When orthorhombic CoFeMnPt (space group Pmmm) is calculated with BLYP (remark: not the ground state), the net magnetic moment μ is 1.1 μB/atom.
We ran MACE-MPA-0 (machine-learned potential) on In2GaAlSb4 (space group P-4m2) (+1.2% biaxial strain in the (001) plane) and found that its volume per atom is 33 Å^3/atom.
When CuHg3 (space group I4/mmm) is calculated with MACE-MPA-0 (machine-learned potential), the volume per atom is 21 Å^3/atom.
When hexagonal BiC₂GaTi₄ (space group P-6m2) (-0.75% uniaxial strain parallel to [0001]) is calculated with RPBE, the D(E) averaged from about 0.2 eV below to about 0.2 eV above EF is 0.487 states/eV per atom, the energy difference ΔE with respect to the unstrained lattice is 0.735 meV/atom and the uniaxial stress σ (positive in tension) is -1.361 GPa.
When cubic CdIn (space group Pm-3m) is calculated with rev-vdW-DF2, the DOS at EF is 0.462 states/eV per atom, the avg. Fermi velocity vF is 13.57 10⁵ m/s and the relative total energy (Cmmm phase taken as zero) is 22.60 meV/atom.
We ran LDA on tetragonal LaMg₇ (space group P4/mmm) ((001)-plane biaxial strain: +2%) (remark: doubtful: it includes the strain energy of another functional's geometry) and found that its energy difference ΔE with respect to the unstrained lattice is 6.945 meV/atom.
We ran SevenNet-0 (machine-learned potential) on orthorhombic GeMo₂Si₃ (space group Amm2) and found that its lowest optical phonon frequency at Γ (imaginary shown as negative) is 90.21 cm⁻¹.
When tetragonal LuO₆Sc₂Y (space group P4/mmm) is calculated with HSE06, the calculated Eg (direct) is 4.072 eV.
We ran HSE06@PBE on hexagonal Be₂ClGaN₂ (space group P-6m2) (cell parameters taken from Be₂LuN₂Cl) and found that its calculated band gap is 2.0 eV.
We ran HSE06 on trigonal C₂GePb (space group P3m1) and found that its calculated Eg (direct) is 0.939 eV.
We ran PBEsol on monoclinic NNb₂OP (space group P2/m) (cell parameters taken from V₂NPO) and found that its D(E) averaged from about 0.2 eV below to about 0.2 eV above EF is 0.447 states/eV per atom.
We ran PBE on monoclinic AlN₆Sc₄Y (space group C2) (remark: doubtful) and found that its relative permittivity εr (electronic contribution, averaged over directions) is 10.53.